Calculated properties

dissociation of adsorbed SiI₂(CH₃)₂ into adsorbed SiI(CH₃)₂ and I on Mo(110); rev-vdW-DF2 (remark: this method missed its lab check; it probably has a faster way to split; further bonds break past the saddle); activation energy (Ea) relative to the adsorbed reactant state 0.02 eV; transition-state energy referenced to the vapor-phase reactant -1.48 eV
bare W(110), Cl atom (bonded to Mo) of intact adsorbed MoCl5, coverage 0.88 per nm²; r2SCAN on r2SCAN+rVV10 geometries (remark: may be in another magnetic state; at best metastable, as a reacted form is lower); Cl Bader charge (ground state) -0.58 e
β-Si3N4(0001) with 6.0 NH2 and 6.0 NH per nm², reaction N-BCl2* + NH3 + NH3 → N-BCl(NH2)* + NH3·HCl (co-reactant's ligand exchange; following N-H* + BCl3 → N-BCl2* + HCl; the grafted B is bonded to one NH of the surface), 1.50 nm² cell; r2SCAN+rVV10; ΔE_ZPE of the intrinsic activation barrier (adsorbed state → TS) -0.12 eV; ZPE correction to the transition state energy, referenced to the separated reactants 0.13 eV; zero-point correction to the co-adsorption energy of both molecules before reaction 0.25 eV
antipolar orthorhombic Pbca HfO₂ with a strontium cation fraction of 3.12% and a compensating oxygen-vacancy concentration of 1.56% of O sites, Hf₃₁SrO₆₃ SQS supercell, one configuration, matched to the polar phase's (111) plane at -1% biaxial strain, own lowest-energy orientation; PBEsol (remark: not checked against measurements); smallest of the three pseudocubic lattice parameters 4.989 Å; second-longest pseudocubic lattice parameter 5.055 Å; maximum pseudocubic lattice parameter 5.215 Å
reduced-density amorphous InGaZnO₄ (ρ = 4.75 g cm⁻³), H atom (of a hydroxyl; nearest O at 0.999 and 1.68 Å; its O has In at 2.18 Å (which has 5 O), In at 2.26 Å (5 O), In at 2.28 Å (5 O)) at interstitial H (charge +1; as a hydroxyl; nearest metals In at 2.5 Å, In at 2.5 Å, Zn at 2.6 Å, In at 2.7 Å and In at 2.7 Å); r2SCAN (remark: such values missed their lab check, which had only other elements; a learned potential made the glass); electric quadrupole coupling constant C_Q of the ²H nucleus 0.192 MHz; η (EFG) 0.05
the gas-phase dissociative electron attachment e⁻ + AsMe2Ph → AsMePh⁻ + CH3; PBE0-D3(BJ)//ωB97X-D3(BJ) (remark: not checked against measurements); thermodynamic threshold (T = 0 K) 1.42 eV
Ru(0001)-(2×2) with 0.25 ML of O in hcp sites, N atom (bonded to 2 C and Hf; one of 2 alike) of intact adsorbed Hf(NMe2)4, 0.99 nm⁻² coverage; RPBE ΔSCF on r2SCAN+rVV10 geometries (remark: its lab check passed, but had no case like this); Fermi-referenced N 1s XPS binding energy calibrated to a single measured peak 397.63 eV
wurtzite GaN alloyed with Sr and Hf at 12.5% and 12.5% of the cation sites, respectively, fully relaxed, single Ga₃₆Sr₆Hf₆N₄₈ SQS; HSE06 (remark: not checked against measurements); unit-cell edge length a 3.339 Å; c 5.319 Å